Computed values

ωB97M-V//ωB97X-D3(BJ) run on gas-phase dissociative electron attachment e⁻ + WMe3 → WMe2 + CH3⁻ (remark: not checked against measurements) finished: thermochemical threshold energy at 0 K = 2.97 eV
B2GP-PLYP-D3(BJ)//ωB97X-D3(BJ) run on gas-phase dissociative electron attachment e⁻ + MgCp → Mg + Cp⁻ (remark: not checked against measurements) finished: thermochemical threshold energy at 0 K = 0.16 eV
r2SCAN+rVV10 run on Hf₀.₅Zr₀.₅O₂:Ge,Ti (6.25 and 6.25 cat%, respectively) in the monoclinic P21/c phase, zero stress, one Hf₁₄Zr₁₄Ge₂Ti₂O₆₄ special quasirandom structure (SQS) finished: effective coordination number of Ti = 5.8, mean bond length of Ti = 2.002 Å, effective coordination number of O = 3.2, mean bond length of O = 2.100 Å
DFT-r2SCAN run on zinc-blende SiGe in F-43m, interstitial C, an ordered alloy, net spin 1 μB at charge +1 and 0 μB at charge 0 finished: mass-weighted displacement ΔQ between the charge states (+1/0) = 1.07 amu^½ Å, largest displacement of an atom between the charge states (+1/0) = 0.04 Å
binary-encounter-Bethe (BEB) theory on Hartree-Fock orbitals with an ωB97M-V threshold run on gaseous MoO2(OiPr), name: isopropoxodioxomolybdenum (remark: not checked against measurements; Hartree-Fock's electronic state may differ from DFT's) finished: total electron-impact ionization cross section at 70 eV = 14.8 Å², total electron-impact ionization cross section at 100 eV = 15.0 Å², total electron-impact ionization cross section at 200 eV = 12.6 Å², total electron-impact ionization cross section at 500 eV = 7.76 Å², total electron-impact ionization cross section at 1000 eV = 4.79 Å²
LAK on r2SCAN geometries run on amorphous form of InGaZnO₄, In atom (bonded to 5 O; to 6 O without the defect; 3.70 Å from the defect) at interstitial H (charge -1; as a hydroxyl; nearest metals Ga at 2.2 Å, Zn at 2.3 Å, Ga at 2.7 Å, Ga at 2.7 Å and In at 3.0 Å) (remark: such values missed their lab check, which had only other elements; a learned potential made the glass; metals trap two of the electrons, and in HSE06 such forms are almost never as stable as charge +1) finished: quadrupole coupling C_Q of ¹¹⁵In = 264 MHz
DFT-r2SCAN run on LiTaO₃ in R3c, structure type LiNbO₃, shear plane (112̄0), shear direction [11̄00], other σij = 0 (remark: this method missed its lab check; in r2SCAN an instability sets in before the peak) finished: ideal shear strength (first peak of the true stress) = 11.9 GPa, ratio of the ideal strength to the shear modulus = 0.126
DFT-r2SCAN run on polar orthorhombic (Pca21) HfO2 with Y on 6.25% of the cation sites, Si on 3.12% of the cation sites and compensating vacancies on 1.56% of the O sites, stress-free, one quasi-random Hf29Y2SiO63 cell, uniform polarization reversal with oxygen crossing the cation planes, through Pbcm (remark: the same calculation in r2SCAN+rVV10 missed its lab check; real films switch at far lower fields) finished: intrinsic coercive field from the path's steepest slope (forward) = 21.7 MV/cm, intrinsic coercive field from the path's steepest slope (backward) = 24.4 MV/cm
DFT-HSE06 run on 4H-SiC, complex formed by a substitutional B impurity at the Si site and an interstitial O atom (B_{Si}–Oᵢ), 4H polytype, charge 0, spin 1/2, on the hexagonal site of Si, about C1 symmetry, nucleus: O with 1 B at 1.38 Å and 1 C at 1.44 Å, part of the defect, 2.29 Å from the atom with the most spin finished: net p spin on the atom (in its PAW sphere) = 0.046 electrons
scalar-relativistic CCSD(T) run on an isolated pair of neutral C and Hg atoms, lowest electronic state found, relative to the separate atoms (remark: not checked against measurements) finished: interaction energy (0.5 Å apart) = 774.1 eV, interaction energy (0.6 Å apart) = 436.3 eV, interaction energy (0.7 Å apart) = 250.3 eV, interaction energy (0.8 Å apart) = 147.4 eV, interaction energy (0.9 Å apart) = 89.27 eV, interaction energy (1 Å apart) = 55.28 eV
ωB97X-D3(BJ) run on gaseous AsCl2(NCO)⁺, doublet, cation of: dichloro(isocyanato)arsine finished: Hirshfeld charge on the As atom = 0.64 e, least positive Hirshfeld charge on one Cl atom = 0.11 e, most positive Hirshfeld charge on one Cl atom = 0.13 e, Hirshfeld charge on the isocyanato ligand = 0.12 e, Hirshfeld spin population on the As atom = 0.45, Hirshfeld spin population on each Cl atom = 0.17
r2SCAN+rVV10 run on Mg/Ti co-substituted wurtzite AlN with cation-site fractions of 16.7% Mg and 16.7% Ti, film orientation (0001), +3% biaxial strain, Al₃₂Mg₈Ti₈N₄₈ simulation cell, one quasi-random structure (remark: not checked against measurements) finished: lattice constant a = 3.281 Å, lattice constant c = 4.835 Å
B2GP-PLYP-D3(BJ)//ωB97X-D3(BJ) run on gas-phase dissociative ionization e⁻ + BCl2(NEt2) → BCl(NEt2) + Cl⁺ + 2 e⁻ (remark: not checked against measurements) finished: thermochemical threshold energy at 0 K = 18.00 eV
harmonic transition-state theory on RPBE//rev-vdW-DF2 run on the reaction BC* → B* + C* on Al-terminated γ-TiAl(110) finished: log10 of the forward rate constant in s⁻¹ (200 °C) = -0.9, log10 of the forward rate constant in s⁻¹ (300 °C) = 1.6, log10 of the forward rate constant in s⁻¹ (400 °C) = 3.3, log10 of the backward rate constant in s⁻¹ (300 °C, per site at unit coverages) = 7.2
PBE0-D3(BJ)//ωB97X-D3(BJ) run on loss of H⁻ from AlH(OSiH₃) on gas-phase electron attachment to leave neutral Al(OSiH₃) (remark: not checked against measurements) finished: thermochemical threshold energy at 0 K = 0.88 eV
r2SCAN+rVV10 run on clean Si(001)-2×1 with rebonded SB steps, reaction BH3(g) → BH2* + H* (dissociative adsorption) at two neighbouring rebonded atoms at a step's foot (bare Si and bare Si), 4.73 nm² cell (remark: a structure isn't fully relaxed; the steps were kept buckled, though a level form with spins is lower in some methods) finished: zero-point correction to the reaction energy (from the separated reactants to the product) = 0.09 eV
DFT-PBEsol run on antipolar orthorhombic Pbca Hf₀.₅Zr₀.₅O₂ with a gallium cation fraction of 6.25% and a compensating oxygen-vacancy concentration of 1.56% of O sites, on a (111) polar-phase template at +3% epitaxial strain, in its own energetically favored orientation, one Hf₁₅Zr₁₅Ga₂O₆₃ quasirandom configuration (remark: not checked against measurements) finished: energy relative to the monoclinic film = 48.7 meV per formula unit
ωB97X-D3(BJ) run on the gas-phase silylation Co(tmeda)Cl2 + SiH4 → Co(tmeda)(SiH3)Cl + HCl, tmeda: tetramethylethylenediamine finished: activation entropy at 298 K and 1 bar (from separated reactants, quartet path) = -144.6 J/(mol K), zero-point contribution to the activation enthalpy (from separated reactants, quartet path) = -3.8 kJ/mol
DFT-HSE06 run on beta-Si₃N₄ in P6₃/m, substitutional Zr impurity at the Si site (ZrSi), M_tot = 1 μ_B at q = -1, M_tot = 0 μ_B at q = -2 (remark: such values missed their lab check) finished: relaxation energy (charge -1, from the geometry of charge -2) = 1.55 eV, Huang Rhys factor (charge -1, from the geometry of charge -2) = 31, effective phonon energy (charge -1, along the -1/-2 configuration coordinate) = 45 meV, relaxation energy (charge -2, from the geometry of charge -1) = 1.10 eV, Huang Rhys factor (charge -2, from the geometry of charge -1) = 21, effective phonon energy (charge -2, along the -1/-2 configuration coordinate) = 46 meV
rev-vdW-DF2 run on clean (0001) facet of α-phase Al₂O₃, ordered monolayer of the phosphonic acid C12H11O3P (R-PO(OH)2 → RPO3H* + H*, R = biphenyl-4-yl, H* on a surface anion), 2.56 molecules/nm², 1 per cell (remark: this kind of calculation missed its lab check; such tilts were far too large; protons moved, so the layer isn't quite the equation's product; includes a rearrangement of the surface) finished: tilt of the tails from the surface normal = 15 degrees
rev-vdW-DF2//r2SCAN+rVV10 run on clean Mo(110), reaction MoOCl4 → MoCl4* + O*, lateral cell area: 1.12 nm² (remark: r2SCAN+rVV10 missed its lab check on barriers; a higher saddle may lie on the way; a structure isn't fully relaxed; an unconfirmed saddle) finished: transition-state energy (relative to the separated reactants) = -5.66 eV
r2SCAN+rVV10 run on clean (001) surface of C54-TiSi₂, reaction MoO2Cl2 → MoOCl2* + O* at a full inhibitor layer of pyridine (bound by pyridine → C5H4N* + H*; 3.8 per nm²), lateral cell area: 1.57 nm² (remark: the slab has a lower form) finished: reacting Mo-O distance at the transition state = 2.21 Å, reacting Mo-Si distance at the transition state = 2.39 Å, reacting O-Si distance at the transition state = 1.74 Å
r2SCAN + T-matrix and Boltzmann transport run on BN in F4̄3m, substitutional F impurity at the N site (FN), charge state +1, 1 unpaired electron, free-carrier scattering neglected, defect concentration 1 × 10²⁰ cm⁻³ (remark: this method missed its lab check on dopants that give free carriers; the defect's scattering is probably a little low; leaves out scattering by the defect's spin or reorientation; rough, as an atom is too loosely held to be harmonic) finished: lattice thermal conductivity at 200 K = 377 W/(m K), lattice thermal conductivity at 400 K = 292 W/(m K), lattice thermal conductivity at 600 K = 250 W/(m K)
DFT-PBEsol run on L12 Al₃Sc, substitutional Si impurity at the Sc site (SiSc) (remark: not checked against measurements) finished: change in formation energy at a hydrostatic volume change of -1.5% = -8 meV, change in formation energy at a hydrostatic volume change of +1.5% = 6 meV, change in formation energy at -2% biaxial strain in the (001) plane = -38 meV, change in formation energy at +2% biaxial strain in the (001) plane = -8 meV, change in formation energy at -1% strain under uniaxial stress along [100] = -6 meV, change in formation energy at +1% strain under uniaxial stress along [100] = -2 meV
r2SCAN-D4//ωB97X-D3(BJ) run on the gas-phase dissociative ionization e⁻ + tBuNH2 → (CH3)2CNH2⁺ + CH3 + 2 e⁻, parent molecule: tert-butylamine finished: thermochemical threshold energy at 0 K = 8.40 eV
TASK on r2SCAN geometries run on 3C-SiC (F-43m) with Bi on 3.12% of the Si sites (1.5×10²¹ cm⁻³), periodic array of neutral dopants, at the undoped r2SCAN lattice, no spin-orbit coupling (remark: not checked against measurements) finished: Fermi level above the conduction band edge (undoped host with as many electrons in rigid bands) = 0.688 eV, density of states at the Fermi level (undoped host with as many electrons in rigid bands) = 3.7e+21 per eV per cm³
DFT-r2SCAN run on a-In–Ga–Zn–O with cation ratio In:Ga:Zn = 2:1:1, O atom (bonded to 2 In and 1 Ga; 2.81 Å from the defect) at interstitial H (charge +1; as a hydroxyl; nearest metals Ga at 2.4 Å, In at 2.7 Å, In at 2.8 Å, Ga at 2.9 Å and Zn at 3.0 Å) (remark: such values missed their lab check; a learned potential made the glass) finished: quadrupole coupling C_Q of ¹⁷O = 5.02 MHz, field-gradient asymmetry η = 0.87
ωB97M-V/SMD//B3LYP-D4 run on cleavage of the Si–Sn bond by aqueous F⁻ in the SiF₃-SnH₃ cluster model of SiGeSn, explicit solvation by 3 further H2O, 1 mol dm⁻³ etchant, by an associative mechanism (remark: this method missed its lab check) finished: electronic energy of the first intermediate relative to the separated reactants (adduct) = -91.5 kJ/mol, electronic energy of the second transition state relative to the separated reactants (Si-O forms) = -78.3 kJ/mol, electronic energy of the second intermediate relative to the separated reactants (adduct) = -96.9 kJ/mol, electronic energy of the third transition state relative to the separated reactants (Si-Sn breaks) = -85.8 kJ/mol, electronic energy of the third intermediate relative to the separated reactants (with the bond broken and a new group on the center) = -90.7 kJ/mol, electronic energy of the fourth transition state relative to the separated reactants (2 H transfers) = -71.1 kJ/mol
ωB97M-V//ωB97X-D3(BJ) run on gas-phase silylation WH2Cp2 + SiH4 → WH2(SiH3)Cp + CpH (remark: not checked against measurements; strong spin-orbit coupling is left out) finished: transition-state enthalpy at 298 K (relative to the separated reactants, singlet path, step 2 of 2) = 154.9 kJ/mol
rev-vdW-DF2 run on N₂H₄* dissociation to NH₂NH* and H* on the Ru(0001) surface with 1.9 preadsorbed EtCp ligands per nm², simulation cell of 1.59 nm² in the surface plane (remark: this method missed its lab check on clean surfaces' barriers) finished: activation barrier from the adsorbed reactant = 0.80 eV, reverse activation barrier from the separately adsorbed products = 1.75 eV
PBE0-D3(BJ)//ωB97X-D3(BJ) run on gas-phase dissociative ionization e⁻ + SnCl4(NMe3) → SnCl3(NMe3) + Cl⁺ + 2 e⁻ (remark: not checked against measurements) finished: thermochemical threshold energy at 0 K = 16.23 eV
r2SCAN+rVV10 run on amorphous SiO2 with 4.1 OH per nm², reaction [C4H10O2Si]H* + RuO4 → [C4H10O2Si]ORuO2(OH)* at a full inhibitor layer of butyltrihydroxysilane (bound by Si(nBu)(OH)3 + H* → SiC4H11O2* + H2O; 2.8 per nm²), less one molecule per cell,, 1.45 nm² cell (remark: an unconfirmed saddle; one patch of a glass that a learned potential made; the slab has a lower form) finished: reacting H-O distance at the transition state = 1.13 Å, reacting C-O distance at the transition state = 2.49 Å, reacting C-H distance at the transition state = 1.45 Å